Calculated properties

We ran DFT (r2SCAN) on a free-standing 1.01 nm diameter [100] nanowire of TiAl (space group P4/mmm) (indices of the four-atom cell, 20 atoms per repeat, as Al10Ti10) and found that its proportion of bulk bonds up to 3.37 Å long missing from the unrelaxed as-cut structure is 28 % and its share of atoms with fewer nearest neighbours than in the bulk (ideal cut) is 80 %. When a freestanding nanowire (growth direction [110], diameter 2.3 nm) of Au (space group Fm$\bar{3}$m) (69 atoms per unit cell) is calculated with DFT (r2SCAN), the proportion of bulk bonds up to 3.5 Å long missing from the unrelaxed as-cut structure is 11 % and the share of atoms with fewer nearest neighbours than in the bulk (ideal cut) is 38 %. We ran DFT (r2SCAN) on a freestanding nanowire (growth direction [110], diameter 1.14 nm) of Al$_{2}$Pt (space group Fm$\bar{3}$m) (25 atoms/cell, cell formula Al$_{16}$Pt$_{9}$) and found that its proportion of bulk bonds up to 3.07 Å long missing from the unrelaxed as-cut structure is 22 % and its share of atoms with fewer nearest neighbours than in the bulk (ideal cut) is 72 %. When a freestanding nanowire (growth direction [111], diameter 1.47 nm) of AlCo (space group Pm$\bar{3}$m) (74 atoms/cell, cell formula Al$_{37}$Co$_{37}$) is calculated with DFT-PBEsol, the proportion of bulk bonds up to 2.93 Å long missing from the unrelaxed as-cut structure is 16 % and the share of atoms with fewer nearest neighbours than in the bulk (ideal cut) is 49 %. We ran DFT (r2SCAN) on a freestanding nanowire (growth direction [111], diameter 0.65 nm) of NTa (space group Fm$\bar{3}$m) (24 atoms/cell, cell formula Ta$_{12}$N$_{12}$) and found that its proportion of bulk bonds up to 2.64 Å long missing from the unrelaxed as-cut structure is 33 % and its share of atoms with fewer nearest neighbours than in the bulk (ideal cut) is 75 %. When a freestanding nanowire (growth direction [100], diameter 0.62 nm) of CTa (space group Fm$\bar{3}$m) (12 atoms/cell, cell formula Ta$_{6}$C$_{6}$) is calculated with DFT (r2SCAN), the proportion of bulk bonds up to 2.68 Å long missing from the unrelaxed as-cut structure is 28 % and the share of atoms with fewer nearest neighbours than in the bulk (ideal cut) is 100 %. We ran DFT (r2SCAN) on a free-standing 1.19 nm diameter [110] nanowire of Al2Sc (space group Fd-3m) (33 atoms per repeat, as Al22Sc11) and found that its proportion of bulk bonds up to 3.76 Å long missing from the unrelaxed as-cut structure is 24 % and its share of atoms with fewer nearest neighbours than in the bulk (ideal cut) is 70 %. When a freestanding nanowire (growth direction [110], diameter 1.28 nm) of HfN (space group Fm$\bar{3}$m) (36 atoms/cell, cell formula Hf$_{18}$N$_{18}$) is calculated with DFT (r2SCAN), the proportion of bulk bonds up to 2.7 Å long missing from the unrelaxed as-cut structure is 17 % and the share of atoms with fewer nearest neighbours than in the bulk (ideal cut) is 50 %.